## Nb3HfC4 [R-3m], neutral carbon monovacancy (V_C) (next to 6 Nb), 32-atom cell
PBEsol results
average nearest-neighbor outward relaxation at the defect site: 0.062 Å
largest atomic shift in the host crystal: 0.068 Å

## NiZrGeSi [Pm], antimony-on-silicon substitution (Sb_Si) (4-fold site), 12.5% Sb
PBEsol results
lattice parameter a: 6.123 Å
length of lattice vector b: 3.022 Å
c lattice constant: 6.798 Å
average nearest-neighbor distance at the 4-coordinate dopant site: 2.555 Å
volumetric strain based on volume per atom: 2.143 %